At the PBEsol level, tetragonal ScAg2O4 [I4_1/a, no. 88] (-1% equibiaxial strain in (001)) shows an average volume per atom of 11.2 A^3/atom.